Calculated properties

r2SCAN+rVV10 gives the etch step *ReCl + *Cl → ReCl2(g) (the Re is an adatom, and takes Cl from the terrace) on Cl-covered Re(0001) (1.0 Cl atoms per nm² on the terrace) (1.05 nm² cell) a Re-Cl distance at the transition state (a bond that the reaction forms) of 2.70 Å, a Re-Cl distance at the transition state (a bond that the reaction breaks, shortest of 3) of 2.49 Å, a Re-Cl distance at the transition state (a bond that the reaction breaks, longest of 3) of 4.09 Å and a lower bound on the transition state's imaginary frequency of 79 cm-1.